First-principles data

tetragonal Ti2VSb (space group P42/mmc); r2SCAN; mean V spin magnetic moment including the spin polarization it induces 1.87 μ_B